Computed values

Nb5Si3 (pentaniobium trisilicide) in #69, magnesium replacing niobium (11-fold site), 1 in 20; DFT-PBEsol; density of states within about 0.4 eV of the Fermi level: 0.399 states/eV per atom
L12 PtCu3, calcium replacing platinum, 1 in 8; DFT-PBEsol; density of states within about 0.4 eV of the Fermi level: 0.380 states/eV per atom
zirconium copper telluride Zr6CuTe2 in #157, sulfur replacing tellurium, 1 in 12; DFT-HSE06; density of states within about 0.4 eV of the Fermi level: 0.461 states/eV per atom
Heusler NbRu2Al, lithium replacing niobium, 25% Li; BLYP; density of states within about 0.4 eV of the Fermi level: 0.670 states/eV per atom